At the r²SCAN level, a Ga atom (bonded to 4 O; 2.58 Å from the defect) at interstitial H (charge +1; as a hydroxyl; nearest metals Zn at 2.4 Å, Ga at 2.4 Å, Ga at 2.6 Å, Zn at 2.6 Å and Ga at 2.8 Å) in gallium zinc oxide (amorphous, 2 Ga per 1 Zn) (remark: not checked against measurements; a learned potential made the glass; includes a lasting rearrangement of the glass; without the cell's charged background, about 0.2 eV higher per unit of positive charge; with the core hole its sign may differ) shows an initial-state Ga 1s core-level shift (CLS) from the mean Ga binding energy in the defect-free film of 0.02 eV and an initial-state contribution to the Ga 1s binding energy shift, referenced to the same atom with no defect present of -0.12 eV.
At the r²SCAN level, a Ga atom (bonded to 4 O; 2.09 Å from the defect) at an O vacancy (charge +2; the missing O was bonded to 3 Ga; nearest metals Ga at 2.1 Å, Ga at 2.4 Å, Ga at 2.5 Å, In at 3.2 Å and Ga at 3.3 Å) in indium gallium oxide (amorphous, 1 In per 2 Ga) (remark: not checked against measurements; a learned potential made the glass; without the cell's charged background, about 0.2 eV higher per unit of positive charge; with the core hole its sign may differ) shows an initial-state Ga 1s core-level shift (CLS) from the mean Ga binding energy in the defect-free film of 0.01 eV and an initial-state contribution to the Ga 1s binding energy shift, referenced to the same atom with no defect present of 0.02 eV.